Task: estimate the r2SCAN meta-GGA result for In4Al2P3Sb3 (P3m1) (uniaxial strain ∥ [11-20]: -1.6%).
Answer: frequency of the lowest Γ-point optical mode (negative values denote imaginary frequencies) 26.64 cm^-1

Q: What does r2SCAN meta-GGA give for Y4Ru3Pd (P4/mmm)?
A: The E_f is -0.5 eV/atom.